{"compound": "orthorhombic Bi3AgO4Br2 (110)", "space_group": "Amm2", "system": "7.8 Å film", "method": "r²SCAN", "ionization energy [eV]": 5.2}